Computed values

U2Ni2Sn [P4/mbm, No. 127] / MS-B86bl / N(E) within ~0.4 eV of EF: 1.803 states/eV per atom / spin polarisation near the Fermi level: 36.20 % / maximum spin magnetic moment on a single atom: 0.835 μ_B
Zn6SeTe5 [Pm, No. 6] / r2SCAN meta-GGA / cell parameter a: 7.395 angstrom / b-axis lattice constant: 4.276 angstrom / unit-cell parameter c: 10.46 angstrom
BaZnO2 [Cmcm, No. 63] / HSE06 hybrid DFT / cell parameter a: 3.474 angstrom / b-axis lattice constant: 11.97 angstrom / unit-cell parameter c: 5.966 angstrom / calculated density: 6.281 g/cc / mean nearest-neighbour distance: 2.175 angstrom / average distance d_avg from Ba to the 6 nearest atoms: 2.756 angstrom
(010)-oriented WRuCu2Al6 surface [Amm2, No. 38], 8.5 Å film / SOGGA / vacuum work function: 4.48 eV
(10-11)-oriented WN2 surface [P6422, No. 181], 15.8 Å film / r2SCAN meta-GGA / surface energy per unit area: 1.71 J m⁻²
(110)-oriented Ta3Ru surface [Fm-3m, No. 225], 9.0 Å film / r2SCAN meta-GGA / vacuum work function: 4.61 eV
(0001)-oriented CdO surface [P63/m, No. 176], 5.6 Å film / HSE06 hybrid DFT / computed lowest direct band-gap energy E_dir: 2.560 eV; vs measured: CdO (Fm-3m): smallest direct gap = 2.26 eV (polycrystal, optical, degenerate n-type, annealed at 900 C, Burstein-shifted, photocurrent spectroscopy)
Fe8Pt6CoPd [P-1, No. 2] / HSE12s (remark: doubtful: it includes the strain energy of another functional's geometry) / ΔE_mix vs. C2/m Fe4Pt3Co and C2/m Fe4Pt3Pd: -10.03 meV/atom
Ag2In2Se3Te [C2, No. 5], P-on-Te substitution, 1 in 4 / PET-OMat-S (machine-learned potential) / energy of substitution: 0.93 eV
TaRh2Zn [I4/mmm] / PET-MAD-S 1.6 (machine-learned potential) / bulk modulus B: 237 GPa
MgCd5Te6 [P-4m2, No. 115], P-on-Te substitution (site 1 of 3), 1 in 12 / SevenNet-l3i5 (machine-learned potential) / energy of substitution: 0.98 eV
RbNiC2N2Cl [I4/mmm, No. 139], neutral antisite C on the Cl sublattice, 28-atom cell, from the pure elements / r2SCAN meta-GGA / formation energy E_f: 8.19 eV
LaHfAu2Ga2 [P-6m2] / r2SCAN+SOC (remark: doubtful: it includes the strain energy of another functional's geometry) / E_f: -0.76 eV atom⁻¹
Ca5PdAg4 [P4/mmm, No. 123] / r2SCAN meta-GGA / volume per atom: 24.2 Å³ per atom
CoNi6Cu [P4/mmm] / PBEsol+DMFT / largest persistent d-electron local moment in the paramagnet: 1.319 μ_B / largest instantaneous d-shell magnetic moment: 1.760 μ_B
Ni2AgCuIn2 [P3m1, No. 156] / DFT (PBEsol) / volume per atom: 14.8 Å³ per atom
SrCaSeS3 [Aem2] / DFT (PBEsol) / me*: 0.44 m₀
SnGe2Si3N8 [Cc, No. 9] / DFT (PBEsol) / volume per atom: 12.1 Å³ per atom
N2S3Cl2, sheet / r2SCAN+D4 (remark: doubtful) / CBM depth below vacuum: 4.56 eV
GeSiC [P1, No. 1], neutral vacant Ge site (site 1 of 4), 48-atom cell, from the pure elements / optPBE-vdW (remark: doubtful: it includes the strain energy of another functional's geometry) / formation energy E_f: -1.17 eV
MoNiAs [P-62m, No. 189], Pb-on-As substitution (3-fold site), 1 in 9 / DFT (PBEsol) / energy of substitution: 2.98 eV
ZrVMoGe2 [Pmc21, No. 26] / PET-OMat-S (machine-learned potential) / E_f: -0.37 eV atom⁻¹
Ba2Pd6BSb [C2/m, No. 12], neutral vacant Pd site, 30-atom cell / r2SCAN meta-GGA (remark: doubtful: the average over energy may be far from the value at the Fermi level itself, and can even change the other way) / N(E) within ~0.4 eV of EF: 0.461 states/eV per atom
Hf5ZrAlAs2 [Amm2, No. 38] / r2SCAN meta-GGA / bulk modulus B: 133 GPa
Sc4ZrNi2Bi [Fmmm, No. 69], Ag-on-Bi substitution, 1 in 4 / r2SCAN meta-GGA / energy of substitution: 1.38 eV
TiNbAl2 [P4/mmm, No. 123], Hf-on-Nb substitution, 1 in 8 / AM05 / N(E) within ~0.4 eV of EF: 0.652 states/eV per atom
Zr3TaTe8 [R-3m, No. 166], two-dimensional structure, 2 layers / DFT-LDA (remark: doubtful) / N(E) within ~0.2 eV of EF: 0.390 states/eV per atom
Cd5ZnS2Se4 [P31m] / DFT (PBEsol) / me*: 0.08 m₀
Cr3Fe [R-3m, No. 166] / MS1 (remark: doubtful: it includes the strain energy of another functional's geometry) / E_f: 0.21 eV atom⁻¹
(10-10)-oriented Ta10Ge7 surface [P-31m, No. 162], 13.4 Å film / HSE06 hybrid DFT / computed bandgap energy: 0.00 eV
(110)-oriented TaAuAg surface [P4/nmm, No. 129], 6.0 Å film / HSE06 hybrid DFT / computed bandgap energy: 0.00 eV
(100)-oriented CaRh2Si2 surface [I4/mmm, No. 139], 4.0 Å film / HSE06 hybrid DFT (remark: doubtful) / vacuum work function: 4.09 eV